DFT results

4H-SiC (P63mc), Al on Si's site next to Mg on Si's site, 4H polytype, charge 0, spin 3/2, on the hexagonal site of Si and the quasi-cubic site of Si, about Cs symmetry, nucleus: Si with 4 C at 1.86 to 1.89 Å, 3.69 Å from the atom with the most spin, mean of 2 alike by HSE06 => atomic spin population (Voronoi partitioning) 0.002 electrons, s contribution to the site's PAW-sphere spin magnetisation -0.003 electrons, PAW-sphere p spin population of the atom -0.004 electrons, d contribution to the site's PAW-sphere spin magnetisation 0.009 electrons